Calculated properties

Calculations on a (110)-oriented Na$_2$ClF surface (P4/mmm) (10.6-Å-thick slab) with DFT (PBE) yield an ionisation energy of 6.75 eV.